{"compound": "NbAgK2S4", "space_group": "Fddd, #70", "system": "positive charge carriers (holes)", "method": "r2SCAN+SOC", "Seebeck coefficient at 900 K and a carrier concentration of 1e+18 cm⁻³ [μV K⁻¹]": 764, "Seebeck coefficient at 900 K and a carrier concentration of 1e+19 cm⁻³ [μV K⁻¹]": 566, "Seebeck coefficient at 900 K and a carrier concentration of 1e+20 cm⁻³ [μV K⁻¹]": 368, "Seebeck coefficient at 900 K and a carrier concentration of 1e+21 cm⁻³ [μV K⁻¹]": 181}